r2SCAN with HSE06 band edges gives a K dopant on a Nb site in zeta-Nb2O5 a highest stable defect charge state of 4 e and a lowest charge state that is stable of -4 e.
DFT-HSE06 predicts that W on Al's site in rhombohedral LaAlO3 (space group R-3c) has a highest stable defect charge state of 3 e.